DFT results

Q: What does PBEsol give for Zn substituting for Ga (site 2 of 3) in ZrGa2 [Cmmm] (12.5% Zn)?
A: The density of states within about 0.4 eV of the Fermi energy is 0.413 states/eV per atom.

Q: What does r²SCAN+rVV10 give for a 2D sheet of TaMoSe4 [Cm] (N = 2 layers)?
A: The density of states within about 0.2 eV of the Fermi energy is 0.521 states/eV per atom.

Task: estimate the LDA result for a 2D sheet of PbSnO2 [P4mm] (N = 3 layers) (remark: doubtful).
Answer: EA 5.45 eV

Task: estimate the LAK result for Cs3Bi [Fm-3m].
Answer: V/N 53.8 A^3/atom